Calculations on the etch step I2(g) → I (held as an anion, near the surface but with no covalent bond to it) + I (on a further Si), with the surface's Si-Si parted, and Si-H formed (the first reaction of I2 near the Si-Si back bond of (*Si)SiI3; once the site has reacted with 2 HI) on silicon (100) surface in the 2×1 reconstruction with one hydrogen atom at each end of every dimer (1.18 nm² cell) with r2SCAN+rVV10 yield a change in the cell's outward dipole (with the products adsorbed, from the surface before the step) of -0.29 e Å.
With r2SCAN+rVV10, we obtain for the etch step (*Ge)2GeBr2 → the surface without it + GeBr2(g) (GeBr2 leaving; once the site has reacted with 1 Br2) on Ge(100)-(2×1), with one Br on each dimer atom (1.28 nm² cell) (remark: includes the strain of a crowded layer; one ligand starts as a bridge to another atom; other bonds change too) a change in the cell's outward dipole (at the transition state, from the surface before the step) of 0.10 e Å.